Calculated properties

| Formula | System | Theory | Remark | Log10 of the rate constant of the reaction from the adsorbed state in s⁻¹ (250 °C) |
|---|---|---|---|---|
| methylated amorphous SiO<sub>2</sub> with 2.8 Si-CH<sub>3</sub>/nm² and 1.4 OH/nm² (model of SiOCH) | reaction [C4H12NSi]* + Ru(cymene)(chd) → [C4H12NSi]Ru(cymene)* + chd (Ru(cymene)(chd) = (1,3-cyclohexadiene)(p-cymene)ruthenium) at a full inhibitor layer of bis(dimethylamino)dimethylsilane (bound by SiMe2(NMe2)2 + H* → SiC4H12N* + C2H7N; 0.7 per nm²), 1.45 nm² cell, gas at 10 Pa | transition-state theory on ωB97M-V//r²SCAN+rVV10 | not checked against measurements; from a constrained structure, not a true saddle; one patch of a glass that a learned potential made; the products lie above the transition state; the slab may have a lower form; the top may be a constrained point on the way into the layer; with estimated vibrations | -11.7 |